| Crystal | Case | Theory | Result |
|---|---|---|---|
| gaseous MgH(tBu) | name: (tert-butyl)hydridomagnesium | ωB97M-V without VV10//ωB97X-D3(BJ) | permanent dipole moment 0.26 D |
| gaseous LaCp3(SMe2) | - | PBE0-D3(BJ) | dipole moment μ 3.86 D; E_HOMO -5.70 eV; calculated ΔE_HOMO-LUMO 5.23 eV; zero point energy 860.9 kJ mol⁻¹; S⦵(298 K) 625 J/(mol K); harmonic wavenumber of the strongest infrared band 779 cm^-1 |